First-principles data

Calculations on Hg₃ZrSe₂F₆ (#164) with r²SCAN shifted to the HSE06 gap yield a threshold energy for direct absorption of 1 per micrometer of 4.85 eV, a computed optical absorption onset relative to E_g of 0.40 eV, a threshold energy for direct absorption of 10 per micrometer of 4.99 eV, a linear absorption coefficient (direct transitions, 589 nm) of 0.00 per μm and an ideal solar conversion efficiency of a 0.5 micron thick PV cell without phonon-assisted absorption of 0.0 %.

Calculations on SrLa₂ThN₄ (#42) with r²SCAN yield an absolute value of the nuclear quadrupole coupling constant of lanthanum of 12.9 MHz, a max. NQR freq. (La) of 2.58 MHz, a principal EFG component V_zz at the Th site of -36.5 ×10²¹ V/m², a quadrupole asymmetry parameter for thorium of 0.17, an absolute value of the nuclear quadrupole coupling constant of thorium of 2743 MHz and a max. NQR freq. (Th) of 818 MHz.

With r²SCAN, we obtain for Y₆CS₅ (#12) an Im ε_inter at ħω = 0.5 eV of 22, an Im ε_inter at ħω = 0.75 eV of 25, an Im ε_inter at ħω = 1 eV of 13, an Im ε_inter at ħω = 1.25 eV of 6.0, an Im ε_inter at ħω = 1.5 eV of 3.2 and an Im ε_inter at ħω = 2 eV of 1.6.

Calculations on YCu2As2O4Te2 (C2/m) with r²SCAN yield a DOS at E_F with SOC of 0.18 per eV per atom.

With r²SCAN+rVV10, we obtain for CsPuSe2 (R-3m) a m* of holes parallel to the (001) plane of 0.38 m_e and a hole eff. mass (c direction) of 4.8 m_e.

With r²SCAN+rVV10, we obtain for Na₂BaCaBr₆ (#146) an occupation n_5p per Ba atom of 6.0, an occupied Ba 5p band centre relative to the VBM of -11.00 eV, an occupation n_4p per Br atom of 5.8 and an occupied Br 4p band centre relative to the VBM of -0.89 eV.

With r²SCAN, we obtain for LaFe₄Si₄ (#87) a ρλ along the worst axis of 33.9 ×10⁻¹⁶ Ω m².

Calculations on Cs2Hg2MnCl4 (I4/mmm) with r²SCAN+rVV10 yield a cell volume per atom of 29.8 Å³/atom.

Calculations on Zr₂RhAu (#38) with r²SCAN yield a ratio of absorption cross-section to particle volume for a small sphere suspended in water at wavelengths of 400 to 700 nm of 14 μm²/μm³ and a ratio of absorption cross-section to particle volume for a small sphere suspended in water at wavelengths of 700 to 1350 nm of 5.0 μm²/μm³.

Calculations on CaBe2Ge2-type LaNi₂As₂ with r²SCAN yield an occupation n_5d per La atom of 2.3, an occupation n_4f per La atom of 0.2, a La 4f-band center vs. E_F (occupied states) of -1.99 eV, an occupation n_3d per Ni atom of 8.9, a Ni 3d-band center vs. E_F (occupied states) of -2.03 eV and an occupation n_4s per As atom of 1.6.

With r²SCAN, we obtain for Zr7O8N4 (P-1) a C44 of 103 GPa, a C55 of 110 GPa, a C66 of 101 GPa, a C14 of 6.4 GPa, a C15 of 26.3 GPa and a C16 of -0.7 GPa.

With r²SCAN, we obtain for RhCu₈Zn₆ (#148) a DOS at the Fermi level of 0.36 per eV per atom.

Calculations on Ni7AlGe2 (I4/mmm) with r²SCAN yield a ρλ along the worst axis of 18.6 ×10⁻¹⁶ Ω m².

With r²SCAN shifted to the HSE06 gap, we obtain for Ca₃H₅Br (#63) a refractive index along the a axis at 589 nm of 2.06, a refractive index for 589 nm light polarised parallel to the b-axis of 2.06 and a refractive index at 589 nm for light polarized along c of 2.08.

Calculations on C₆H₅Cl₂NO (#14) with r²SCAN+rVV10 shifted to the HSE06 gap yield a threshold energy for direct absorption of 1 per micrometer of 3.14 eV, a computed optical absorption onset relative to E_g of 0.07 eV, a threshold energy for direct absorption of 10 per micrometer of 3.74 eV, a linear absorption coefficient (direct transitions, 589 nm) of 0.00 per μm and an ideal solar conversion efficiency of a 0.5 micron thick PV cell without phonon-assisted absorption of 2.9 %.

Calculations on Rb3Ag2CeBr9 (C2/m) with r²SCAN+rVV10 yield a computed E_g of 0.00 eV.